Computed values

The tellurium self-interstitial (Te_i) in orthorhombic Zn5Te4S (Imm2) was studied in r²SCAN+rVV10 with HSE06 band edges, where its number of singly occupied orbitals in the +1 charge state equals 1, its number of singly occupied orbitals in the 0 charge state equals 0.00 and its number of singly occupied orbitals in the -2 charge state equals 0.00.

A zinc antisite on the tellurium site (Zn_Te) in orthorhombic ZnBeTe2 (Pmn2_1) (site 2a at 0 0.86 0.23) was studied in r²SCAN+rVV10 with HSE06 band edges, where its number of singly occupied orbitals in the +2 charge state equals 0.00, its number of singly occupied orbitals in the +1 charge state equals 1, its number of singly occupied orbitals in the 0 charge state equals 0.00, its number of singly occupied orbitals in the -1 charge state equals 1 and its number of singly occupied orbitals in the -2 charge state equals 0.00.